Simulation summary

the PtPdGe2 (010) surface (Pmn2_1, no. 31) (11.4-Å-thick slab) was studied in DFT-PBEsol, where its N(E) within ~0.2 eV of EF equals 0.318 states/eV per atom.